Computed values

Formula; Space group; System; Theory; Cell volume per atom [Å³/atom]
HfZrO4 (HZO); P2_1; biaxial ε∥ = +0.8%, (100) plane; PBE; 12.0
Mg2CdAsCl3; P4/mmm; -; PBE; 22.9